| Crystal | Case | Method | Remark | Shortest bond from adsorbate C to surface Co [Å] | Shortest bond from adsorbate C to surface Al [Å] | Longest C-C bond length within the adsorbate [Å] | Longest C-H bond length within the adsorbate [Å] |
|---|---|---|---|---|---|---|---|
| CHCCHCC on Al/Co-terminated CoAl(110) with 5.5 preadsorbed AlCl per nm² | supercell area of 0.91 nm² | rev-vdW-DF2 | an adsorbed state may be short-lived | 1.93 | 2.07 | 1.45 | 1.10 |